| Compound | Space group | System | Functional | Result | experimental value |
|---|---|---|---|---|---|
| Al2Ni4FeTi | P4/mmm | (1 0 0) surface | learned potential, on a structure that it relaxed and DFT didn't | machine-learning force field (MLFF) adsorption energy ΔE_ads of H at a geometry relaxed only with the MLFF -0.78 eV; machine-learning force field (MLFF) adsorption energy ΔE_ads of N at a geometry relaxed only with the MLFF -1.70 eV; ML-potential ΔE_ads(NH2) on the ML-relaxed, not DFT-relaxed, structure -0.95 eV | - |
| Mo3Mg | P4/nmm | (0 0 1) surface | DFT-r2SCAN | workfunction 3.22 eV | - |
| SnPt2Sb | P-6m2 | - | DFT-r2SCAN | calculated density 12.74 g/cm^3; formation energy with respect to competing phases -1 meV per atom; E_coh per atom 4.82 eV per atom; Fermi-level density of states 0.36 per eV per atom | - |
| MgH2 | P-3m1 | - | r2SCAN+rVV10 | formation enthalpy -0.20 eV per atom | MgH2 (phase not stated): formation enthalpy = -76.1 kJ/mol, or -0.263 eV/atom (mean of calorimetric and van't Hoff values, calorimetry and van't Hoff) |